Simulation summary

With PBEsol, we obtain for Mg₂AlSbN₄ (space group Pmn2₁, No. 31) (uniaxial [001] strain of +0.75%) a V/N of 12.6 Å3/atom. Calculations on monoclinic NiCo2Se4 (space group C2/m) with r2SCAN yield a V/N of 16.4 Å3/atom. With HSE03, we obtain for Sr₂Ni₆Sn (space group C2/m, No. 12) a V/N of 16.8 Å3/atom. Calculations on Ca2ScAgS4 (space group P2/m) (+1.2% uniaxial strain along [100]) with MACE-MPA-0 (machine-learned potential) yield a V/N of 21.4 Å3/atom. Calculations on Eu2H3Cl (space group P-3m1) (+1.6% biaxial strain in the (0001) plane) with HSE06 yield a V/N of 16.4 Å3/atom. Calculations on Th₄N₂Sb₂SO (space group C222, No. 21) with r2SCAN yield a V/N of 22.9 Å3/atom. With PET-OMat-S (machine-learned potential), we obtain for MnFePtNi (space group Pmmm) (at 1.5 GPa) a V/N of 11.8 Å3/atom. Calculations on Hf₂Cu₂SnSiAs₂ (space group P4̄m2, No. 115) with mBEEF yield a V/N of 16.4 Å3/atom. With r2SCAN, we obtain for MgHCl (space group P6₃/mmc, No. 194) a V/N of 19.6 Å3/atom. Calculations on Ba₂Sr₄N₃H₃ (space group C2/m, No. 12) (under biaxial strain of +1% in the (010) plane) with r²SCAN+rVV10 yield a V/N of 20.6 Å3/atom. Calculations on PbZn₃S₂Se₂ (space group Cmm2, No. 35) with PBEsol+D3(BJ) (remark: doubtful: it relaxed to a cell whose proportions differ from the given one's by over 8%) yield a V/N of 22.1 Å3/atom. Calculations on AgCd₂AlSe₄ (space group P1, No. 1) with r2SCAN yield a V/N of 26.8 Å3/atom. With PBEsol, we obtain for In₂AlSe₄ (space group P4̄2₁m, No. 113) a V/N of 27.7 Å3/atom. With r2SCAN, we obtain for In₄SbSe₃ (space group I4/mmm, No. 139) (under biaxial strain of +0.5% in the (001) plane) a V/N of 26.0 Å3/atom. Calculations on Sc₄RuCo (space group I422, No. 97) (at p = 4 GPa) with PET-OMat-S (machine-learned potential) yield a V/N of 18.6 Å3/atom. With PBE, we obtain for Mg2CrTl5B2 (space group P4/mbm) a V/N of 22.6 Å3/atom. With HSE06, we obtain for TiSn₃S₇Se (space group R3m, No. 160) a V/N of 23.2 Å3/atom. With r2SCAN, we obtain for Ta2TiSi3C6 (space group P3m1) (+1% biaxial strain in the (11-20) plane) a V/N of 12.2 Å3/atom. With PBEsol, we obtain for PtNiCu₃Al₅ (space group Cm, No. 8) a V/N of 13.8 Å3/atom. With rVV10, we obtain for C₁₀H₈Br₂I₂Sb₂Pt (space group P1̄, No. 2) a V/N of 16.1 Å3/atom. Calculations on CoBiS₃ (space group C2/m, No. 12) with LDA yield a V/N of 20.5 Å3/atom. Calculations on PdAuSb₂ (space group P3̄m1, No. 164) (at p = 2 GPa) with OFR2 yield a V/N of 21.4 Å3/atom. With PET-MAD-S 1.6 (machine-learned potential), we obtain for GaY₂N₃ (space group Amm2, No. 38) a V/N of 15.3 Å3/atom. Calculations on Ti2Fe2Ir2SnAl (space group P-4m2) with MACE-MPA-0 (machine-learned potential) yield a V/N of 14.3 Å3/atom.